DFT results

formula, method, work of separation [J/m²], shortest distance across [Å], contact potential [eV]
Pm-3m ScPt3(100) on P4/mmm PdHg(111), r2SCAN+rVV10, 3.02, 2.55, 0.05